hybrid DFT (HSE06) run on YSc2Ni3, (110)-oriented film, about 9 Å thick finished: calculated electronic band gap = 0.00 eV
HISS run on LaRuFeP2 (I-4m2), (100) surface, 9.8 Å film finished: calculated electronic band gap = 0.00 eV
DFT (r2SCAN) run on Sc3Ga, (10-10)-oriented film, about 11 Å thick, with Ti for the outermost Sc finished: calculated electronic band gap = 0.00 eV
hybrid DFT (HSE06) run on Zr6MnZn5 (Immm) finished: calculated electronic band gap = 0.00 eV